Formula, Space group, Method, Volume [Å³/atom]
Pb4As, I4/mmm, DFT-PBE, 30